Simulation summary

[vdW-DF-C09] rhombohedral RhMo₄ (space group R3̄m, rhombohedral): N(E) within ~0.2 eV of EF = 1.066 states/eV per atom
[AM05] tetragonal In₃Ti (space group I4/mmm, tetragonal): N(E) within ~0.2 eV of EF = 0.525 states/eV per atom, avg. Fermi velocity vF = 4.370 10⁵ m/s
[r2SCAN] L12 tantalum trialuminide: N(E) within ~0.2 eV of EF = 0.500 states/eV per atom, avg. Fermi velocity vF = 6.054 10⁵ m/s
[PBEsol] tetragonal Ge₂SiC (space group P4̄m2, tetragonal), uniaxial strain ∥ [110]: +1.5%: N(E) within ~0.2 eV of EF = 0.066 states/eV per atom, elastic strain energy = 1.637 meV atom⁻¹, uniaxial normal stress (compression negative) = 2.221 GPa
[r2SCAN+SOC] TaCo5 (space group Cmmm): N(E) within ~0.2 eV of EF = 0.644 states/eV per atom, largest atomic spin magnetic moment = 1.704 μ_B, highest atom-resolved orbital moment mL in absolute value = 0.069 μ_B
[HSE06] tetragonal MnPdLaGe₂ (space group I4̄m2, tetragonal), (110) plane strained biaxially by +2%, remaining dimensions unchanged: N(E) within ~0.2 eV of EF = 0.252 states/eV per atom, spin polarisation near the Fermi level = 8.80 %, largest atomic spin magnetic moment = 4.361 μ_B, elastic strain energy = 10.38 meV atom⁻¹, average in-plane stress (tensile positive) = 4.007 GPa
[HSE06] rhombohedral MoNbVP₃ (space group R3, rhombohedral): N(E) within ~0.2 eV of EF = 0.405 states/eV per atom
[PBEsol] orthorhombic WV₃Si₂ (space group Fmm2, orthorhombic), with the lattice vectors of Ta₃WSi₂: N(E) within ~0.2 eV of EF = 1.155 states/eV per atom, direction-averaged ωp = 2.962 eV, bulk resistivity × MFP, directional mean = 12.55 10⁻¹⁶ Ω m²
[PBEsol+SOC] D022 Ni₃Ta: N(E) within ~0.2 eV of EF = 0.380 states/eV per atom
[MS2] rock-salt ZnTe (space group Fm-3m): N(E) within ~0.2 eV of EF = 0.488 states/eV per atom, avg. Fermi velocity vF = 6.859 10⁵ m/s
[PBEsol] rhombohedral Cu₃AsSe₃S (space group R3m, rhombohedral), under 4 GPa: N(E) within ~0.2 eV of EF = 0.345 states/eV per atom
[HSE12s] hexagonal NiAuO₂ (space group P6₃/mmc, hexagonal), with the lattice vectors of AuRhO₂: N(E) within ~0.2 eV of EF = 0.357 states/eV per atom, spin polarisation near the Fermi level = 58.74 %, largest atomic spin magnetic moment = 1.703 μ_B
[PBEsol] orthorhombic NiCuBa₂Ge₆ (space group Amm2, orthorhombic): N(E) within ~0.2 eV of EF = 0.330 states/eV per atom
[r2SCAN] Co2CuAl (space group Fm-3m): N(E) within ~0.2 eV of EF = 1.020 states/eV per atom, avg. Fermi velocity vF = 2.930 10⁵ m/s, spin polarisation near the Fermi level = -59.93 %, largest atomic spin magnetic moment = 1.232 μ_B
[PBEsol] tetragonal SnPd₂Ag₂Sb (space group P4mm, tetragonal): N(E) within ~0.2 eV of EF = 0.354 states/eV per atom
[r2SCAN+rVV10] tetragonal Co₂SrAs₂ (space group I4/mmm, tetragonal): N(E) within ~0.2 eV of EF = 0.516 states/eV per atom, spin polarisation near the Fermi level = 20.47 %, largest atomic spin magnetic moment = 0.755 μ_B